We ran r2SCAN with a full core hole on an O atom (neighbours Zn at 1.97 Å (which has 4 O), In at 2.11 Å (4 O), In at 2.17 Å (6 O); 2.33 Å from the defect) at an O vacancy (charge +2; the missing O was bonded to 3 In and 1 Zn; nearest metals In at 2.1 Å, In at 2.2 Å, Zn at 2.3 Å, In at 2.7 Å and Zn at 3.2 Å) in a-In-Zn-O (cation ratio In:Zn = 2:1) (1 eV broadening, energies calibrated against the measured ZnO peak) (remark: such values missed their lab check; a learned potential made the glass; includes a lasting rearrangement of the glass) and found that its peak energy of the O K-edge absorption (5th of 5 peaks) is 544.4 eV.